First-principles data

crystal	case	method	remark	result
SiO2 on (001) silicon	Si atom (bonded to 4 O at 1.61 to 1.63 Å; 3.0 Å from the defect's centre; 5.3 Å into the amorphous SiO2 from the interface) at a Si dangling bond (backed by three O) (charge 0; spin moment 1 μB; 3.1 Å into the amorphous SiO2 from the interface) in a stack	PBEsol ΔSCF on HSE06 geometries	atoms' shifts narrowly missed their lab check; one small model of the interface; the mean of any spin-split line; the frozen core made Si's shifts 12% too large in test molecules	EB(Si 2p, with defect) − EB(Si 2p, same atom without defect) -0.05 eV
nitrided SiO2 on the polar faces of 4H-SiC	Si atom (bonded to 4 C at 1.88 to 1.94 Å; 2.1 Å from the defect's centre; 3.1 Å into the 4H-SiC from the interface at the Si face (0001) of 4H-SiC) at interstitial H (charge +1; 4.5 Å into the 4H-SiC from the interface at the Si face (0001) of 4H-SiC) in a stack	r2SCAN ΔSCF on HSE06 geometries	atoms' shifts narrowly missed their lab check; one small model of the interface; the frozen core made Si's shifts 12% too large in test molecules	EB(Si 2p, with defect) − EB(Si 2p, same atom without defect) 0.63 eV
c-Si	pair made of interstitial H and substitutional In, charge 0, atom: Si with 3 Si at 2.33 Å and 1 In at 2.51 Å, 2.5 Å from the defect	r2SCAN ΔSCF	such values missed their lab check; one k-point can split like atoms by about 0.3 eV; the frozen core may make Si's shifts 10 to 20% too large	Si 2p binding energy shift with respect to the pristine bulk -0.46 eV; initial-state term of ΔEB(Si 2p) (defective minus perfect crystal) -0.39 eV; final-state contribution to the Si 2p core-level shift relative to the perfect crystal -0.07 eV